crystal & symmetry & functional & N(E) within ~0.2 eV of EF [states/eV per atom] & spin polarisation near the Fermi level [%] & max. atomic spin moment ms [μB] \\
\hline
Ru4NiCo3 & Im-3m & mBEEF & 1.027 & 24.67 & 1.941 \\